Computed values

According to PBEsol, Ti2Ta2Zn (space group Fmmm) has an incompressibility of 141 GPa.
At the PBEsol level, Ni12TiSb3 (space group P4/mmm) shows an incompressibility of 198 GPa.